compound, case, functional, remark, thin-film resistivity at 295 K (5 nm thick) [μΩ cm], thin-film resistivity at 295 K (10 nm thick) [μΩ cm], thin-film resistivity at 295 K (20 nm thick) [μΩ cm]
D022 Al3Ti, "Al3Ti-type (D0_22) monocrystal with (101) top facet, current flow in the plane of that facet and normal to [010], zero surface specularity", r²SCAN + a Boltzmann size-effect model, not checked against measurements; its bulk resistivity comes from a calculation that missed its lab check, 24.2, 17.3, 13.6